Calculated properties

Ga₃AlP₄ in P3m1 (+1% [0001] uniaxial strain) was studied in DFT (PBEsol), where its average volume per atom equals 20.3 Å³ per atom.
Mg2PbSn2S5 in I4/mmm was studied in PET-OMat-S (machine-learned potential), where its average volume per atom equals 23.1 Å³ per atom.
Ga₂TeS in Fmmm (at p = 4 GPa) was studied in PET-OMAD-S (machine-learned potential), where its average volume per atom equals 21.4 Å³ per atom.
Cd₃PSb in P3m1 (at p = 2 GPa) was studied in PET-OMat-S (machine-learned potential), where its average volume per atom equals 24.1 Å³ per atom.
BaCaZr₂O₆ in P4/mmm was studied in rigid-ion Morse (force field), where its average volume per atom equals 14.4 Å³ per atom.
WFe in Cmmm was studied in DFT (PBEsol), where its average volume per atom equals 13.4 Å³ per atom.
TiHfO4 in Cmmm (+1.6% biaxial strain in the (001) plane) was studied in DFT-LDA, where its average volume per atom equals 11.3 Å³ per atom.
Within PBE+U, NaCoSiO4 in Pnma is found to have an average volume per atom of 11.3 Å³ per atom.